r2SCAN+rVV10, for the best-conducting or the mean polarisation run on rhombohedral PbBi2Nb2S4 in R-3m finished: lowest plasmon energy for the electric field along the most conductive direction or averaged over directions = 18.75 eV
r2SCAN, for the best-conducting or the mean polarisation run on orthorhombic BaPdAl2 in Cmcm finished: lowest plasmon energy for the electric field along the most conductive direction or averaged over directions = 10.90 eV
r2SCAN, for the best-conducting or the mean polarisation run on Sc2TcAu in Fm-3m, wavelength: 633, thickness: 10 finished: lowest plasmon energy for the electric field along the most conductive direction or averaged over directions = 7.71 eV
r2SCAN, for the best-conducting or the mean polarisation run on orthorhombic Mg3Pt3Sn2Ge in Imm2 (remark: above a zero of ε1 at 2.88 eV that is too damped to count) finished: lowest plasmon energy for the electric field along the most conductive direction or averaged over directions = 15.77 eV
r2SCAN, for the best-conducting or the mean polarisation run on tetragonal CaGa4 in I4/mmm finished: lowest plasmon energy for the electric field along the most conductive direction or averaged over directions = 13.42 eV
r2SCAN, for the best-conducting or the mean polarisation run on orthorhombic SrMg2Pt in Cmcm finished: lowest plasmon energy for the electric field along the most conductive direction or averaged over directions = 7.48 eV
r2SCAN, for the best-conducting or the mean polarisation run on monoclinic YMg2S3 in C2/m finished: lowest plasmon energy for the electric field along the most conductive direction or averaged over directions = 18.10 eV
PBEsol, for the best-conducting or the mean polarisation run on tetragonal Na2Sr2Tl in I4/mmm, wavelength: 633, thickness: 10 finished: lowest plasmon energy for the electric field along the most conductive direction or averaged over directions = 6.43 eV